Compound & Space group & Case & Functional & Remark & Axial hyperfine parameter b for ¹⁸³W (with A∥ = a + 2b) [MHz] \\
\hline
ordered Hf0.5Zr0.5O2 & Pc & Y-W pair (YHf–WHf), polar orthorhombic phase, Hf and Zr in alternate (001) planes, charge 0, spin 1/2, about C1 symmetry, nucleus: W with 7 O at 1.89 to 2.25 Å, part of the defect and with the most spin & hybrid DFT (HSE06) & transition-metal guests' couplings missed their lab check; the orbital term is left out, and may be large; the isotropic part lacks core polarization; in a test radical the isotropic part was over 25% off the all-electron value & -33.0 \\
monoclinic hafnium oxide & P21/c & W-Sn pair (WHf–SnHf), charge -2, spin 1, about C1 symmetry, nucleus: W with 7 O at 1.97 to 2.21 Å, part of the defect and with the most spin & hybrid DFT (HSE06) & transition-metal guests' couplings missed their lab check; the orbital term is left out, and may be large; the isotropic part lacks core polarization; in a test radical the isotropic part was over 25% off the all-electron value & -9.84 \\